DFT results

hexagonal AlB2 (space group P6/mmm, hexagonal), gold substitutional on aluminum, x_Au = 4.17% by LAK => density of states within about 0.4 eV of the Fermi energy 0.128 states/eV per atom
orthorhombic LaZrCu (space group Cmcm, orthorhombic), (100) slab, t_film = 10.1 Å by DFT (PBEsol) => density of states within about 0.2 eV of the Fermi energy 1.077 states/eV per atom
tetragonal Cu2ZnSnS4 (space group I-42m, tetragonal), rhodium substitutional on zinc, on 1 of 4 sublattice sites by r2SCAN+D3(BJ) (remark: doubtful: the run may have ended in a false, metastable or unconverged electronic or spin state) => substitutional energy 2.25 eV
hexagonal ScS (space group P63/mmc, hexagonal), (11-20) slab, t_film = 9.0 Å by DFT (LDA) => work function 3.24 eV
BaMg2Zn2Ge2 (space group R-3m), (11-20) surface, 6.7 Å film by DFT (r2SCAN) => density of states within about 0.2 eV of the Fermi energy 0.166 states/eV per atom
La8As4Sb3P (space group I4/mmm) by DFT (PBEsol) => mixing energy relative to La2AsSb and La2AsP in the P4/mmm structure 1.747 meV atom⁻¹
Al2PAs (space group I-42d), (110) surface, 9.8 Å film by DFT (PBEsol) => surface formation energy 0.90 J/m²
hexagonal Ni6In2BiSb (space group P-6m2, hexagonal), neutral nickel monovacancy (next to 2 In, 6 Ni and 3 Sb), 30-atom supercell by DFT (r2SCAN) => mean outward NN displacement Δr around the defect -0.066 Å, maximum change in position of a host atom 0.179 Å
CaSnO3, film, in (110) orientation,, thickness: approx. 12 Å, indexing: ordered cell by DFT (PBEsol) => EA 4.03 eV
tetragonal BaGaSbF (space group P4/nmm, tetragonal) by hybrid DFT (HSE06) => density of states within about 0.2 eV of the Fermi energy 0.161 states/eV per atom
monoclinic B4P2AsSb (space group Cm, monoclinic), (010) slab, t_film = 5.0 Å by hybrid DFT (HSE06) => valence band maximum below the vacuum level 5.72 eV
In4Ga4As5Sb3 (space group Amm2), Ge substituting for Sb (site 2 of 2), 1 in 6 by DFT (PBEsol) => substitutional energy 0.42 eV
triclinic ordered Mg0.25Cd0.375Hg0.375Se0.25Te0.75 (space group P1, triclinic) by DFT (r2SCAN) => mass density 5.938 g/cc, ⟨dNN⟩ 2.736 Å, a-axis lattice constant 8.729 Å, cell length b 8.730 Å, c-axis lattice parameter 9.084 Å, average distance from Cd to its 4 nearest neighbors 2.790 Å
orthorhombic TaWSi (space group Ima2, orthorhombic), (010) slab, t_film = 6.0 Å by DFT (PBEsol) => surface formation energy 3.29 J/m²
tetragonal ZrHf4Co (space group P4/mmm, tetragonal) by PBEsol+DMFT => largest long-lived d-shell local moment in the paramagnetic state 0.383 μB, largest instantaneous d-electron local moment 1.459 μB, quasiparticle mass renormalization 1.181
tetragonal MnNiP (space group P4/nmm, tetragonal) by DFT (LDA) (remark: doubtful: it includes the strain energy of another functional's geometry) => E_f -0.44 eV per atom
orthorhombic MnFe3Co (space group Imm2, orthorhombic), (100) slab, t_film = 4.8 Å by hybrid DFT (HSE06) (remark: doubtful: it includes the strain energy of another functional's geometry) => surface formation energy 1.27 J/m²
rhombohedral TiPt2Al4 (space group R-3m, rhombohedral), (10-11) slab, t_film = 10.9 Å by MVS => work function 4.50 eV
cubic Ta3Mo (space group Fm-3m, cubic) by EAM (force field) => average volume per atom 17.3 Å^3/atom
K2CaBr4 (space group C2/m), (100) surface, 18.3 Å film by DFT (LDA) => surface formation energy 0.19 J/m²
orthorhombic Ba2SiS4 (space group Ama2, orthorhombic), antimony substitutional on silicon, on 1 of 4 sublattice sites by DFT (PBEsol) => computed maximum bandgap in the neighbourhood of the Fermi energy 1.414 eV, computed E_gap (HOMO-LUMO) 0.174 eV
SnGeSe3 (space group P21/c), sheet, 1 layer by hybrid DFT (HSE06) => valence band maximum below the vacuum level 5.77 eV
cubic RbK2P (space group Fm-3m, cubic), (110) slab, t_film = 8.4 Å by MS1 => valence band maximum below the vacuum level 2.47 eV
monoclinic Mn6CoGe (space group C2/m, monoclinic) by DFT (r2SCAN) (remark: doubtful) => a-axis lattice constant 7.173 Å, cell length b 4.143 Å, c-axis lattice parameter 7.181 Å, mass density 7.611 g/cc, ⟨dNN⟩ 2.491 Å, average distance from Mn to its 8 nearest neighbors 2.539 Å